Calculated properties

hybrid DFT (HSE06) gives the Mg<sub>2</sub>ZnN<sub>2</sub>(110) surface in I4/mmm (8.8 Å film) a computed lowest direct bandgap of 2.078 eV.